Calculated properties

crystal  symmetry  system  method  result
α-ThSi2-type lanthanum digermanide  -  -  HSE06  minimum optical phonon frequency ω$_{min}$ at the Γ point (imaginary modes negative) 64.27 1/cm
Na2In2Se3Te  C2  -  r2SCAN+D3(BJ)-ATM  static dielectric constant 8.3
ordered Cd$_{0.75}$Mg$_{0.25}$S$_{0.5}$Te$_{0.5}$  P3m1  under 6 GPa pressure  r2SCAN  cell volume per atom 26.7 Å^3/atom
TiRhNi$_2$  I4/mmm  under 4.5 GPa pressure  TPSS  average DOS within approximately ±0.2 eV of the Fermi level 0.963 states/eV per atom; mean Fermi speed 1.994 10⁵ m/s; spin polarization around the Fermi energy -38.49 %; largest local spin magnetic moment μ$_{spin}$ 0.357 Bohr magnetons
ScAl$_2$N$_3$  P3m1  under 8 GPa pressure  r2SCAN  minimum optical phonon frequency ω$_{min}$ at the Γ point (imaginary modes negative) 114.7 1/cm; isotropic average of the lattice thermal conductivity tensor at 300 K 93.88 W/(m K); 300 K lattice thermal conductivity (LTC) transverse to the c axis 120.8 W/(m K); lattice thermal conductivity in the c direction at 300 K 40.10 W/(m K); lattice thermal conductivity (κ$_{xx}$ + κ$_{yy}$ + κ$_{zz}$)/3 at 300 K with one isotope per element 93.97 W/(m K)
Na$_2$PtI$_6$  R$\bar{3}$  -  LDA  cell volume per atom 32.1 Å^3/atom
YScZn2  P4/mmm  -  HSE06  enthalpy of formation -0.39 eV per atom
CsNaLiTaS$_4$  I$\bar{4}$  under 2 GPa pressure  HSE06  calculated energy gap 3.54 eV